{"formula": "cubic ZnTe", "sg": "#216", "case": "O interstitial defect (O(i))", "xc": "DD-RSH-CAM", "remark": "a further charge may be stable; a lower state may be missing; this method missed its lab check", "upper limit of the stable charge-state range [e]": 0.00, "lowest stable net charge [e]": -2}
{"formula": "monoclinic WO3", "sg": "#14", "case": "Cu interstitial defect (Cu(i))", "xc": "hybrid DFT (HSE06)", "remark": "a further charge may be stable; a lower state may be missing; this method missed its lab check", "upper limit of the stable charge-state range [e]": 3, "lowest stable net charge [e]": 0.00}
{"formula": "adatom of H on free-standing puckered monolayer SnSe", "xc": "hybrid DFT (HSE06)", "largest stable q (signed) [e]": 1, "lower end of the range of stable charges [e]": -1}
{"formula": "beta-Si3N4", "case": "Si-site Mn (Mn(Si))", "xc": "DD-RSH-CAM", "remark": "a charge may not be stable; the carriers may be the host's own; this method missed its lab check", "upper limit of the stable charge-state range [e]": 3}
{"formula": "wurtzite BeO", "sg": "#186", "case": "Be-site vanadium", "xc": "DD-RSH-CAM", "remark": "this method missed its lab check", "upper limit of the stable charge-state range [e]": 3}
{"formula": "interstitial C inside the layer in free-standing monolayer 1T-SnS2", "xc": "dielectric-dependent range-separated hybrid r²SCAN", "remark": "a charge is only barely stable", "largest stable q (signed) [e]": 2, "lower end of the range of stable charges [e]": -2}
{"formula": "ferroelectric LiTaO3", "case": "Li-site Cu (Cu(Li))", "xc": "DD-RSH-CAM", "remark": "the carriers may be the host's own; a charge may not be stable; a further charge may be stable; this method missed its lab check", "upper limit of the stable charge-state range [e]": 4}
{"formula": "ferroelectric LiNbO3", "sg": "#161", "case": "Nb-site Y (Y(Nb))", "xc": "DD-RSH-CAM", "remark": "a further charge may be stable", "upper limit of the stable charge-state range [e]": 4, "lowest stable net charge [e]": -2}
{"formula": "wurtzite ZnO", "sg": "P63mc", "case": "vanadium (V, which isn't a vacancy) on Zn's site", "xc": "DD-RSH-CAM", "remark": "a further charge may be stable; this method missed its lab check", "upper limit of the stable charge-state range [e]": 3, "lowest stable net charge [e]": 0.00}
{"formula": "alpha-AlF3", "case": "Ti interstitial defect (Ti(i))", "xc": "DD-RSH-CAM", "remark": "a lower state may be missing; the guest may have taken a host atom's site; the carriers may be the host's own; a charge may not be stable; this method missed its lab check", "upper limit of the stable charge-state range [e]": 4}
{"formula": "2H-WSe2", "case": "Ti interstitial defect (Ti(i))", "xc": "r²SCAN+rVV10 with HSE06 band edges", "remark": "a lower state may be missing; a further charge may be stable", "upper limit of the stable charge-state range [e]": 2, "lowest stable net charge [e]": 0.00}
{"formula": "zinc-blende AlP", "case": "Ru interstitial defect (Ru(i))", "xc": "r²SCAN with HSE06 band edges", "remark": "a lower state may be missing; a further charge may be stable", "upper limit of the stable charge-state range [e]": 2}